Computed values

monoclinic Ni8Pt3Fe in P2/m, biaxially strained by +3% in the (100) plane / DFT (PBEsol) / net magnetization 0.74 Bohr magnetons per atom
tetragonal Al4Co3 in I4/mmm / PBEsol+SOC / net magnetization 0.33 Bohr magnetons per atom
tetragonal NiFe2B in I-4, +4.5% axial strain in the [100] direction / DFT (PBEsol) / net magnetization 0.98 Bohr magnetons per atom
Mg2MnSe3 in Imm2, at 1 GPa / HSE06 hybrid DFT / net magnetization 0.83 Bohr magnetons per atom